Calculated properties

interstitial H in amorphous In-W oxide (In:W = 5:1), mean over sites by HSE06 + transition-state theory with r²SCAN prefactors (remark: a learned potential made the glass; not checked against measurements) => log10(k/s⁻¹) for the lowest-barrier proton transfer between O atoms at 100 °C, q = +1 3.2